Computed values

In3Bi2SbS6 [No. 8]; r2SCAN+rVV10 (remark: doubtful: the cell and its end members may not have kept one structure); enthalpy of mixing ΔH_mix from the R3m end members InBiS2 and InSbS2 -7.061 meV per atom